Computed values

With HSE06, we obtain for a Pb_{Mn} center in Na3Mn2SbO6 in C2/m (1 in 6) a calculated widest gap near the Fermi level of 2.888 eV, a calculated gap between filled and empty levels of 2.888 eV, a net spin moment of the cell of 5 μB and a largest spin moment on one atom of 4.455 μB.

Calculations on an Al_{Ge} center in YMnGeO5 in P-1 (1 in 4) with SOGGA11 (remark: doubtful) yield a calculated widest gap near the Fermi level of 0.426 eV.

Calculations on a neutral Sn_{i} center in Mg3Ga2SnO8 in Cm (28-atom cell) with evGW0@r²SCAN yield a calculated widest gap near the Fermi level of 2.215 eV and a calculated gap between filled and empty levels of 2.215 eV.

With r2SCAN, we obtain for S substituting for Cl in Sr2CuO2Cl in R-3m (1 in 4) (remark: doubtful: the run may have ended in a false, metastable or unconverged electronic or spin state) a calculated widest gap near the Fermi level of 2.979 eV and a calculated gap between filled and empty levels of 0.000 eV.